First-principles data

gas-phase dissociative ionization e⁻ + GeMe3(vinyl) → GeMe3⁺ + C2H3 + 2 e⁻
functional: B2GP-PLYP-D3(BJ)//ωB97X-D3(BJ)
remark: not checked against measurements
thermochemical onset at 0 K: 10.06 eV

dissociative electron attachment to gas-phase CBrI₂ yielding CI₂⁻ + Br
functional: CCSD(T)//ωB97X-D3(BJ)
remark: not checked against measurements
thermochemical onset at 0 K: 0.18 eV

gas-phase dissociative ionization e⁻ + InMe(dmp) → InMe⁺ + dmp + 2 e⁻, dmp: 3-dimethylaminopropyl
functional: ωB97M-V//ωB97X-D3(BJ)
remark: not checked against measurements
thermochemical onset at 0 K: 8.95 eV

the gas-phase ion-pair formation e⁻ + BCl2(PH3) → BCl(PH3)⁺ + Cl⁻ + e⁻
functional: r²SCAN-D4//ωB97X-D3(BJ)
remark: not checked against measurements
thermochemical onset at 0 K: 7.79 eV

dissociative (e,2e) reaction of gas-phase CoOI₂ leading to neutral CoOI and the I⁺ ion
functional: CCSD(T)//ωB97X-D3(BJ)
remark: not checked against measurements; includes a large, rough spin-orbit shift; a ground state's spin is unsure
thermochemical onset at 0 K: 10.80 eV

gas-phase dissociative ionization e⁻ + Ni(PMe3) → Ni + PMe3⁺ + 2 e⁻
functional: r²SCAN-D4//ωB97X-D3(BJ)
remark: not checked against measurements; the double hybrid and the other functionals disagree; a ground state's spin is unsure; an electronic state is unsure
thermochemical onset at 0 K: 9.09 eV

dissociative (e,2e) reaction of gas-phase AsFBr₂ leading to neutral AsFBr and the Br⁺ ion
functional: ωB97M-V//ωB97X-D3(BJ)
remark: not checked against measurements
thermochemical onset at 0 K: 14.31 eV

dissociative electron attachment to gas-phase Ru(O)H yielding RuO⁻ + H
functional: CCSD(T)//ωB97X-D3(BJ)
remark: not checked against measurements; some of this molecule's thresholds have a large triples correction
thermochemical onset at 0 K: 1.33 eV

the gas-phase dissociative ionization e⁻ + SiBr2I → SiBrI⁺ + Br + 2 e⁻
functional: CCSD(T)//ωB97X-D3(BJ)
remark: not checked against measurements
thermochemical onset at 0 K: 11.10 eV

gas-phase dissociative electron attachment e⁻ + MoO2Cl(OEt) → MoO2Cl⁻ + OEt
functional: B2GP-PLYP-D3(BJ)//ωB97X-D3(BJ)
remark: not checked against measurements; a ground state's spin is unsure; a structure keeps a stray imaginary mode
thermochemical onset at 0 K: 2.11 eV

gas-phase dissociative ionization e⁻ + SiMe3Cl → SiMe3⁺ + Cl + 2 e⁻
functional: CCSD(T)//ωB97X-D3(BJ)
remark: not checked against measurements
thermochemical onset at 0 K: 11.29 eV

the gas-phase dissociative electron attachment e⁻ + SnClBr3 → SnClBr2 + Br⁻
functional: B2GP-PLYP-D3(BJ)//ωB97X-D3(BJ)
remark: not checked against measurements
thermochemical onset at 0 K: -0.28 eV

SF⁺ + SF + 2e⁻ channel in electron ionization of gaseous S₂F₂, parent molecule: disulfur difluoride
functional: PBE0-D3(BJ)//ωB97X-D3(BJ)
remark: not checked against measurements
thermochemical onset at 0 K: 13.50 eV

the gas-phase dissociative electron attachment e⁻ + Nb(OEt)2 → Nb(OEt) + OEt⁻
functional: PBE0-D3(BJ)//ωB97X-D3(BJ)
remark: not checked against measurements
thermochemical onset at 0 K: 3.49 eV

the gas-phase dissociative electron attachment e⁻ + ZnClBr → ZnCl⁻ + Br
functional: r²SCAN-D4//ωB97X-D3(BJ)
remark: not checked against measurements
thermochemical onset at 0 K: 1.81 eV

gas-phase dissociative ionization e⁻ + AlCl2(NEtMe) → AlCl(NEtMe)⁺ (rearranged) + Cl + 2 e⁻
functional: PBE0-D3(BJ)//ωB97X-D3(BJ)
remark: not checked against measurements
thermochemical onset at 0 K: 11.59 eV

the gas-phase dissociative ionization e⁻ + GaF2I → GaF2 + I⁺ + 2 e⁻
functional: B2GP-PLYP-D3(BJ)//ωB97X-D3(BJ)
remark: not checked against measurements
thermochemical onset at 0 K: 13.23 eV

gas-phase dissociative electron attachment e⁻ + Te(iPr)F → Te(iPr)⁻ + F
functional: ωB97M-V//ωB97X-D3(BJ)
remark: not checked against measurements
thermochemical onset at 0 K: 1.85 eV

dissociative (e,2e) reaction of gas-phase AlH₃(CO) leading to neutral AlH₂(CO) and the H⁺ ion
functional: r²SCAN-D4//ωB97X-D3(BJ)
remark: not checked against measurements
thermochemical onset at 0 K: 16.50 eV

gas-phase dissociative ionization e⁻ + Zr(vinyl)Cl3 → Zr(vinyl)Cl2⁺ + Cl + 2 e⁻
functional: CCSD(T)//ωB97X-D3(BJ)
remark: not checked against measurements
thermochemical onset at 0 K: 11.96 eV

gas-phase dissociative attachment (e + CF₃CF₂CH₃ → CF₃ + CH₃CF₂⁻), parent molecule: 1,1,1,2,2-pentafluoropropane
functional: CCSD(T)//ωB97X-D3(BJ)
remark: not checked against measurements
thermochemical onset at 0 K: 3.43 eV

gas-phase dissociative ionization e⁻ + BMe3(PH3) → BMe2(PH3)⁺ + CH3 + 2 e⁻
functional: PBE0-D3(BJ)//ωB97X-D3(BJ)
remark: not checked against measurements
thermochemical onset at 0 K: 9.02 eV

the gas-phase dissociative ionization e⁻ + LaCl3 → LaCl2 + Cl⁺ + 2 e⁻
functional: ωB97M-V//ωB97X-D3(BJ)
remark: not checked against measurements
thermochemical onset at 0 K: 18.38 eV

gas-phase dissociative electron attachment e⁻ + BMe2(NSi2H6) → BMe2 + NSi2H6⁻
functional: PBE0-D3(BJ)//ωB97X-D3(BJ)
remark: not checked against measurements
thermochemical onset at 0 K: 2.73 eV